compound & symmetry & system & theory & remark & result \\
\hline
4H-SiC & P63mc & Mn on C's site, on the 2a site with 4 Si neighbours at a mean 1.89 Å, with the pure elements as reservoirs & rev-vdW-DF2 with HSE06 band edges & not checked against measurements & formation energy with the Fermi level at midgap 5.27 eV; thermodynamically stable charge state at E$_F$ = E$_{VBM}$ + E$_g$/2 1 e \\
orthorhombic HfO$_2$ (Pbcn, nonpolar) with cation substitution levels of 6.25% Al and 3.12% Si and a compensating O-site vacancy fraction of 1.56% & - & fully relaxed, single Hf$_{29}$Al$_2$SiO$_{63}$ SQS & PBEsol & not checked against measurements & energy difference from the polar Pca2_1 phase, E − E(Pca2_1) 47.8 meV per formula unit \\
Si(111):H with one H on every atop site & - & band of the Si-Si stretch of Si bonded to three C and Si (mixed with the motion of the slab's own bonds; one mode per cell) at the reacting site after the step Si-H* + SiMe3(NMe2) → Si-SiMe3* + HNMe2, slab model with a cell area of 1.2 nm² & PBEsol & the product may have lower forms & avg. bond length (stretching bonds) 2.393 angstrom \\
unsupported (101) nanosheet comprising 3 cationic layers of t-Hf$_{0.5}$Zr$_{0.5}$O$_2$ (P42/nmc) & - & alternating Hf/Zr planes, 2 F substituting for each of 4 O per 45 Å² per side, indexed to a 3.6 × 3.6 × 5.2 Å cell & HSE06 on r2SCAN+rVV10 geometries & not checked against measurements; the film left that phase as it relaxed, and what it became depends on the search; the phase may yet survive in DFT; the k-mesh can miss a band edge & surface ionization potential on the side where the vacuum level lies higher 10.32 eV; lower of the two faces' vacuum levels minus the valence band edge energy 9.36 eV; electron affinity of the surface with the higher vacuum level 4.57 eV; electron affinity (EA) on the lower-vacuum-level side 3.61 eV; computed E$_g$ (counting any surface states) 5.75 eV \\
gas-phase dissociative electron attachment e⁻ + AlH(OSiMe3) → AlH + OSiMe3⁻ & - & - & PBE0-D3(BJ)//ωB97X-D3(BJ) & not checked against measurements & thermochemical reaction threshold ΔE(0 K) 1.52 eV \\
bare m-HfO$_2$($\bar{1}$11) surface & - & surface O atom (bonded to Hf, and to Cl of the adsorbate; 1.2 Å above the adsorbate-free surface's top heavy atom) beside reacted ClF3 (split into ClF (on O) and 2 × F (on Hf)), adsorbed at a surface density of 0.76 × 10¹⁴ per cm² & HSE06 ΔSCF on r2SCAN+rVV10 geometries & its lab check passed, but had no case like this; other products may be lower; less sure, as electrons probably drifted into a level that the hole pulls down & E$_B$(O 1s) (adsorbate-free surface E$_{vac}$ = 0, calibrated to one experimental line) 538.97 eV; O 1s binding energy shift relative to the substrate peak 3.49 eV \\
CH$_3$C(CH$_2$)(CH$_3$)NH$_2$(ads) → CH$_3$C(CH)(CH$_3$)NH$_2$(ads) + H(ads) on the Cu(111) surface & - & - & harmonic transition-state theory on rev-vdW-DF2 & this method missed its lab check on barriers & log10 of the rate constant of the forward reaction in s⁻¹ at 200 °C 2.1; log10 of the rate constant of the forward reaction in s⁻¹ at 300 °C 4.0; log10 of the rate constant of the forward reaction in s⁻¹ at 400 °C 5.4; common logarithm of the rate constant of the back reaction in s⁻¹ per site, at 300 °C and unit coverages 8.5 \\
gaseous Cu(thd) & - & name: (2,2,6,6-tetramethyl-3,5-heptanedionato)copper & binary-encounter-Bethe (BEB) theory on Hartree-Fock orbitals with an ωB97M-V threshold & not checked against measurements; its ionization threshold is unsure; Hartree-Fock's electronic state may differ from DFT's & maximum total EI cross section 30.2 Å²; electron energy at the ionization cross section maximum 89 eV \\
wurtzite Al0.67Sc0.33N with Zn on 18.8% of the cation sites and compensating vacancies on 6.25% of the N sites & - & stress-free, one quasi-random Al23Sc16Zn9N45 cell & HSE06 on r2SCAN+rVV10 geometries & this method missed its lab check & computed E$_g$ (counting any defect levels) 2.16 eV \\
Si$_3$Ge (P-4m2) with a substitutional In concentration of 7.5×10²⁰/cm³ (2.08% of Si lattice sites) & - & ordered alloy, periodic array of neutral dopants, site beside 2 Si and 2 Ge, at the undoped r2SCAN lattice, site symmetry mm2, no spin-orbit coupling & HSE06 on r2SCAN geometries & not checked against measurements; another form is close in energy, and other methods may prefer it & ε$_v$ − ε$_F$ 0.243 eV; conduction band minimum relative to the Fermi level 0.994 eV \\
cadmium telluride & F$\bar{4}$3m, No. 216 & Sb_Te at the (111) CTB, rotational twin, defect charge q = -1 & r2SCAN & - & net atomic charge of Sb from Bader analysis, site nearest the fault plane -0.48 e; nearest-neighbour distance of Sb at the site closest to the fault plane 2.73 angstrom; antimony Bader net charge away from the fault (bulk-like site) -0.48 e; d$_{NN}$(Sb) far from the fault 2.73 angstrom \\
amorphous InGaZnO_x (In/Ga/Zn molar ratio 4/1/1) & - & O atom (bonded to 4 In; to 3 In without the defect; 2.67 Å from the defect) at an O vacancy holding one H (charge +1; as H on metal; the missing O was bonded to 4 In; nearest metals In at 2.0 Å, In at 2.1 Å, In at 2.2 Å, In at 2.8 Å and In at 3.7 Å) & HSE06 on r2SCAN geometries & such values missed their lab check; a learned potential made the glass & ¹⁷O quadrupole coupling constant (C_Q) -2.75 MHz \\
a Si dangling bond (backed by two O and one Si) near the interface of SiO2 on Si0.75Ge0.25(110) strained to Si & - & 1.4 Å into the amorphous SiO2 from interface 1, total charge 0, reaction: Si• + HF → Si-F + H & HSE06 + transition-state theory with a kT/h prefactor & one path at one site in one model; not checked against measurements & order of magnitude, log10(k/s⁻¹), of the forward rate with zero-point vibrational energy correction at 125 °C 3.4; order of magnitude, log10(k/s⁻¹), of the forward rate with zero-point vibrational energy correction at 400 °C 7.5; log10 of the reverse-reaction rate per second with zero-point vibrational energy correction, 125 °C -11.1; log10 of the reverse-reaction rate per second with zero-point vibrational energy correction, 400 °C -1.0 \\
zinc-blende AlAs & F-43m & V on Al's site, neutral, 2 unpaired electrons, 1e20 defects/cm³ & HSE06 (partly with r2SCAN force constants) + T-matrix and Boltzmann transport & the same calculation in r2SCAN missed its lab check; leaves out scattering by the defect's spin or reorientation & mean inverse phonon lifetime at 0.5 THz from defect-induced force-constant changes alone 0.012 ns⁻¹; mean inverse phonon lifetime at 1 THz from defect-induced force-constant changes alone 0.21 ns⁻¹; mean inverse phonon lifetime at 1.5 THz from defect-induced force-constant changes alone 1.3 ns⁻¹; mean inverse phonon lifetime at 2 THz from defect-induced force-constant changes alone 5.3 ns⁻¹; mean inverse phonon lifetime at 3 THz from defect-induced force-constant changes alone 28 ns⁻¹; mean inverse phonon lifetime at 4 THz from defect-induced force-constant changes alone 19 ns⁻¹ \\
Ge(110), with one H on each top Ge atom & - & etch step (*Ge)(*GeH)2GeF + HF(g) + HF(g) → (*Ge)(*GeH)GeF2 + *GeH2 + HF(g) (HF breaking the Ge-Ge chain bond, with a second HF as the proton's relay), 1.36 nm² cell & transition-state theory on RPBE//r2SCAN+rVV10 & r2SCAN+rVV10 missed its lab check on barriers & log₁₀ of the surface reaction rate constant k (s⁻¹) from the adsorbed state at 25 °C -25.8; log₁₀ of the surface reaction rate constant k (s⁻¹) from the adsorbed state at 250 °C -9.5; log₁₀ of the surface reaction rate constant k (s⁻¹) from the adsorbed state at 600 °C -0.8 \\
reaction Ru(EtCp)(dmpd)* + O* → Ru(dmpd)* + cyclo[C(CH2CH3)(O)CHCHCHCH]* on Ru(0001) precovered with 7.5 O per nm² & - & 1.59 nm² cell, dmpd: 2,4-dimethylpentadienyl & r2SCAN+rVV10//rev-vdW-DF2 & the same calculation in rev-vdW-DF2 missed its lab check on clean surfaces' barriers; the path may rise further; only an estimate, as no saddle converged & E$_a$ relative to separately adsorbed reactants 2.52 eV \\